Simulation summary

Formula & System & Method & Remark & Result \\
\hline
SiF4 on aminated m-HfO2(001) (3.8 bridging NH2 and 3.8 bridging OH per nm²) & adsorbed without dissociation, 0.95/nm² & rev-vdW-DF2//r2SCAN+rVV10 & not checked against measurements; the surface is metastable, as it has a lower form & adsorption energy, negative when adsorption is favourable -0.94 eV \\
W(CO)6 adsorbate on F-modified α-cristobalite SiO2(101) (F: 4.9 nm⁻²) & adsorbed without dissociation, 0.61/nm² & HSE06-D3//r2SCAN+rVV10 & not checked against measurements & adsorption energy, negative when adsorption is favourable -0.57 eV \\
CH3NHCCH adsorbed on Al/Cu-terminated θ-CuAl2(101) & - & optB88-vdW//rev-vdW-DF2 & the same calculation in rev-vdW-DF2 missed its lab check & surface binding energy of the adsorbate, Eb (negative if bound) -2.68 eV; ΔEf (vs. CH4(g), NH3(g), H2(g)) 3.22 eV \\
F2 adsorbed on hydroxylated wurtzite ZnO(10-10), with 3.0 terminal OH, 3.0 bridging OH and 3.0 H2O per nm² & adsorbed without dissociation, 0.75/nm² & r2SCAN+rVV10 in VASP & not checked against measurements; at best metastable, as a reacted form is lower in r2SCAN+rVV10 & adsorption energy, negative when adsorption is favourable -0.26 eV \\
CH3NC(CH3)NCH2 adsorbate on Al/Cu-terminated η2-CuAl(001) slab (axes b < c < a) & - & RPBE//rev-vdW-DF2 & the same calculation in rev-vdW-DF2 missed its lab check & surface binding energy of the adsorbate, Eb (negative if bound) -2.44 eV; ΔEf (vs. CH4(g), NH3(g), H2(g)) 4.34 eV \\
HCOOH/Si(111):Cl, with each top-layer Si bonded to a single Cl & adsorbed without dissociation, 0.87/nm² & r2SCAN+rVV10 & not checked against measurements & adsorption energy, negative when adsorption is favourable -0.23 eV \\
BCl3 on the GaAs(100) 2×2 reconstruction, As-dimer terminated, one H per dimer & adsorbed without dissociation, 0.78/nm² & RPBE-D3//r2SCAN+rVV10 & not checked against measurements & adsorption energy, negative when adsorption is favourable -0.65 eV \\
Ru(CH2CHCHCH2)(PhEt) adsorbed on Ru(10-15) precovered with 5.9 CO per nm² & 1.69 nm² cell, PhEt: ethylbenzene & optB88-vdW//rev-vdW-DF2 & the same calculation in rev-vdW-DF2 missed its lab check on clean surfaces; an adsorbed state may be short-lived & surface binding energy of the adsorbate, Eb (negative if bound) -3.99 eV; adsorption energy penalty vs. the clean surface (positive = weaker binding) 0.46 eV \\
Mo(acac)3 on Mo(110) with 9.1 preadsorbed H atoms per nm² & 1.75 nm² cell, acac: acetylacetonate & RPBE//rev-vdW-DF2 & the same calculation in rev-vdW-DF2 missed its lab check on clean surfaces & surface binding energy of the adsorbate, Eb (negative if bound) -0.61 eV; adsorption energy penalty vs. the clean surface (positive = weaker binding) 1.38 eV \\
NH3 adsorbed on Rh(111) precovered with 3.0 PF3 per nm² & 1.01 nm² cell & optB88-vdW//rev-vdW-DF2 & the same calculation in rev-vdW-DF2 missed its lab check on clean surfaces & surface binding energy of the adsorbate, Eb (negative if bound) -1.29 eV; adsorption energy penalty vs. the clean surface (positive = weaker binding) -0.15 eV \\
CoCp2 adsorbed on W(110), with half a layer of O in threefold hollows (2×1) & coverage 0.88 per nm², intact & r2SCAN+rVV10 in VASP & not checked against measurements & adsorption energy, negative when adsorption is favourable -1.36 eV \\
SiH2I2 adsorbate on the CoSi(100) slab with mixed Co–Si termination and a pre-existing adlayer of 4.3 PF3 units per nm² & supercell area of 1.17 nm² & optB88-vdW//rev-vdW-DF2 & the same calculation in rev-vdW-DF2 missed its lab check on clean surfaces & surface binding energy of the adsorbate, Eb (negative if bound) -1.06 eV \\
WF6 adsorbed on hydroxylated monoclinic ZrO2(001) with 7.5 × 10¹⁴ bridging OH per cm² & adsorbed without dissociation, 0.93/nm² & ωB97M-V//r2SCAN+rVV10 & not checked against measurements; at best metastable, as a reacted form is lower in r2SCAN+rVV10 & adsorption energy, negative when adsorption is favourable -1.62 eV \\
NH2 adsorbed on bare monoclinic WO3(001) & coverage 0.92 per nm², intact & ωB97M-V//r2SCAN+rVV10 & not checked against measurements & adsorption energy, negative when adsorption is favourable -1.26 eV \\
OH on an isolated monolayer of MoSe2 & adsorbed without dissociation, 0.66/nm² & rev-vdW-DF2//r2SCAN+rVV10 & not checked against measurements; at best metastable, as a reacted form is lower in r2SCAN+rVV10 & adsorption energy, negative when adsorption is favourable -0.87 eV \\
Zr(CH3)2Cp2 adsorbed on Al-terminated D023-ZrAl3(110) & - & r2SCAN+rVV10//rev-vdW-DF2 & the same calculation in rev-vdW-DF2 missed its lab check & surface binding energy of the adsorbate, Eb (negative if bound) -0.85 eV; formation energy relative to Zr(s), CH4(g) and H2(g) 11.28 eV \\
Al(CH3)2Cl adsorbate on an Al3Sc(111) slab with Al/Sc termination and 3.0 preadsorbed C5H5 per nm² & supercell area of 2.03 nm² & r2SCAN+rVV10//rev-vdW-DF2 & the same calculation in rev-vdW-DF2 missed its lab check on clean surfaces; the surface itself rearranges; may include a further rebuilding of the surface & surface binding energy of the adsorbate, Eb (negative if bound) -0.93 eV \\
HF adsorbed on Si-terminated NbSi2(10-12) precovered with 16.3 F per nm² & 1.53 nm² cell & r2SCAN+rVV10//rev-vdW-DF2 & the same calculation in rev-vdW-DF2 missed its lab check on clean surfaces; the surface itself rearranges; the layer has a lower arrangement that the search missed; may include a further rebuilding of the surface & surface binding energy of the adsorbate, Eb (negative if bound) -0.32 eV; adsorption energy penalty vs. the clean surface (positive = weaker binding) -0.08 eV \\
MoF3 on Si-precovered (17.7 nm⁻²), Si-terminated Mo3Si(110) & supercell area of 1.35 nm² & RPBE//rev-vdW-DF2 & the same calculation in rev-vdW-DF2 missed its lab check on clean surfaces; an adsorbed state may be short-lived; the search may have missed a lower arrangement of the layer & surface binding energy of the adsorbate, Eb (negative if bound) -1.98 eV; adsorption energy penalty vs. the clean surface (positive = weaker binding) 0.62 eV \\
SiMe3(NMe2) adsorbed on bare amorphous Al2O3 & adsorbed without dissociation, 0.90/nm² & RPBE-D3//r2SCAN+rVV10 & not checked against measurements; one small patch, and a learned potential made the glass; at best metastable, as a reacted form is lower in r2SCAN+rVV10 & adsorption energy, negative when adsorption is favourable -1.76 eV \\
ZnEt2 adsorbed on Ge(100)-(2×1), with one SH and one H on each dimer, and every SH on the same side of the row & adsorbed without dissociation, 0.78/nm² & ωB97M-V//r2SCAN+rVV10 & not checked against measurements; at best metastable, as a reacted form is lower in r2SCAN+rVV10 & adsorption energy, negative when adsorption is favourable -0.64 eV \\
AlMe2(OiPr) adsorbed on GaN(0001), with OH on three in four of the top Ga atoms and H2O on the rest & adsorbed without dissociation, 0.95/nm² & HSE06-D3//r2SCAN+rVV10 & not checked against measurements; the slab has an unscreened polarization field; counts from the monomer, though the vapour can be largely dimers; the surface is metastable, as it has a lower form; at best metastable, as a reacted form is lower in r2SCAN+rVV10 & adsorption energy, negative when adsorption is favourable -2.15 eV \\
CF2 on the fully C–H terminated 4H-SiC(000-1) surface & adsorbed without dissociation, 1.02/nm² & HSE06-D3//r2SCAN+rVV10 & not checked against measurements; at best metastable, as a reacted form is lower in r2SCAN+rVV10 & adsorption energy, negative when adsorption is favourable -0.15 eV \\
CO(ads) on Ni2Al3(10-11) with Al termination & - & rev-vdW-DF2 & this method missed its lab check & surface binding energy of the adsorbate, Eb (negative if bound) -1.40 eV; ΔEf (vs. CH4(g), H2O(g), H2(g)) 1.35 eV \\